DFT results

Q: What does DFT (PBEsol) give for a neutral Mg-on-Rh antisite in Mg4Rh2Ag3 (space group P-3m1) (36-atom cell, from the pure elements)?
A: The energy of formation is 0.97 eV.

Task: estimate the r2SCAN meta-GGA result for a neutral tantalum vacancy (V_{Ta}) in tetragonal SrTaNO2 (space group P4mm) (30-site supercell, all Δμ = 0 relative to the elemental phases) (remark: doubtful: it includes the strain energy of another functional's geometry).
Answer: energy of formation 13.47 eV

Q: What does r2SCAN meta-GGA give for a neutral cobalt vacancy (V_{Co}) (site 2 of 4) in trigonal TaNbCo8Al2 intermetallic (space group P3m1) (36-site supercell, all Δμ = 0 relative to the elemental phases)?
A: The energy of formation is 1.96 eV.

Q: What does DFT (PBEsol) give for a neutral Zn-on-Rh antisite (site 1 of 2) in Rh3Zn (space group I4/mmm) (32-atom cell, Zn-rich)?
A: The energy of formation is -0.15 eV.

Task: estimate the r2SCAN meta-GGA result for a neutral cadmium vacancy (V_{Cd}) (site 2 of 5) in monoclinic cadmium zinc sulfide (Cd5ZnS6) (space group Pm) (24-site supercell, all Δμ = 0 relative to the elemental phases).
Answer: energy of formation 4.47 eV

Task: estimate the r²SCAN+SOC result for a neutral silicon vacancy (V_{Si}) (4-fold site) in tetragonal calcium platinum gallium silicide (Ca2Pt4GaSi3) (space group P-4m2) (40-site supercell, all Δμ = 0 relative to the elemental phases) (remark: doubtful: it includes the strain energy of another functional's geometry).
Answer: energy of formation 1.46 eV

Task: estimate the MACE-MPA-0 (machine-learned potential) result for a neutral phosphorus interstitial (P_{i}) in tetragonal yttrium rhodium phosphide (YRh3P) (space group I4mm) (25-site supercell, all Δμ = 0 relative to the elemental phases).
Answer: energy of formation 0.65 eV

Task: estimate the HSE06 hybrid DFT result for a neutral nitrogen vacancy (V_{N}) (site 2 of 6) in trigonal scandium gallium aluminum nitride (ScGa2Al3N6) (space group P3m1) (36-site supercell, all Δμ = 0 relative to the elemental phases) (remark: doubtful: it includes the strain energy of another functional's geometry).
Answer: energy of formation 4.33 eV

Task: estimate the DFT (PBEsol) result for a neutral N interstitial in Sr3Ta4O12 (space group Im-3) (38-atom cell, from the pure elements) (remark: doubtful).
Answer: energy of formation 1.75 eV

Task: estimate the r²SCAN+D3(BJ)-ATM result for a neutral O vacancy (site 2 of 2) in LaY3O6 (space group R3) (30-atom cell, from the pure elements).
Answer: energy of formation 7.00 eV

Q: What does r2SCAN meta-GGA give for a neutral palladium antisite on the magnesium site (Pd_{Mg}) (next to 2 Ca, 9 Mg and 1 Pd) in triclinic CaMg11Pd intermetallic (space group P-1) (26-site supercell, all Δμ = 0 relative to the elemental phases)?
A: The energy of formation is -1.26 eV.

Q: What does r2SCAN meta-GGA give for a neutral antimony vacancy (V_{Sb}) (4-fold site) in tetragonal calcium palladium indium antimonide (Ca2Pd4InSb3) (space group P-4m2) (30-site supercell, all Δμ = 0 relative to the elemental phases) (remark: doubtful)?
A: The energy of formation is 1.92 eV.